| crystal | space group | functional | formation energy from the elements [eV/atom] | observed |
|---|---|---|---|---|
| palladium disulfide (PdS2) | R-3m | r2SCAN+rVV10 | -0.23 | PdS2 (Pbca): formation enthalpy = -81.2 kJ/mol (298 K) |
| ZnWNF5 | P4 | r2SCANh | -2.27 | - |
| SrTcO3 | P63/mmc | DFT-r2SCAN | -2.36 | - |
| Y5Si2B8 | P4/mbm | DFT-r2SCAN | -0.75 | - |